Compound; Space group; System; Method; Remark; Isotropic ²⁹Si hyperfine coupling a [MHz]; Axial ²⁹Si hyperfine coupling b (A∥ = a + 2b) [MHz]
Si; -; Pt–C defect pair (Pt_Si–C_i), charge +1, spin 1/2, about Cs symmetry, nucleus: Si with 1 C at 1.84 Å, 3 Si at 2.33 to 2.44 Å and 1 Pt at 2.68 Å, 1.84 Å from the atom with the most spin; r²SCAN on HSE06 geometries; the isotropic part lacks core polarization; 23.5; 0.62
4H-SiC; P63mc; F–N defect pair (FC–NC), 4H polytype, charge -1, spin 1/2, on the hexagonal site of C and the quasi-cubic site of C, about C1 symmetry, nucleus: Si with 3 C at 1.88 to 1.96 Å and 1 F at 2.01 Å, with the most spin; PBEsol on HSE06 geometries; the isotropic part lacks core polarization; -296; -23.5
β-Si3N4; -; Si–vacancy defect pair (SiN–VN), charge -1, spin 1/2, on the N site with 3 Si at a mean 1.74 Å and the N site with 3 Si at a mean 1.74 Å, about C1 symmetry, nucleus: Si with 3 Si at 2.17 to 2.21 Å, part of the defect, 2.54 Å from the atom with the most spin; PBEsol on HSE06 geometries; "this charge is never the stable one; the isotropic part lacks core polarization"; -140; 3.10
alpha-quartz SiO2; -; vacancy–H defect pair (V_Si–H_i), charge +1, spin 1, about C1 symmetry, nucleus: Si with 4 O at 1.61 to 1.62 Å, 3.29 Å from the atom with the most spin; r²SCAN on HSE06 geometries; the isotropic part lacks core polarization; 0.05; -0.31